Sc2Al3SiGe [Cm, No. 8]
functional: r2SCAN+SOC
remark: doubtful: it includes the strain energy of another functional's geometry
formation energy: -0.54 eV per atom

inverse trirutile Cr2WO6 [P4_2/mnm, No. 136]
functional: BEEF-vdW
remark: not the ground state
largest spin moment on one atom: 2.773 μB
experiment: ordered moment = 2.14 μB (for Cr, 4.2 K)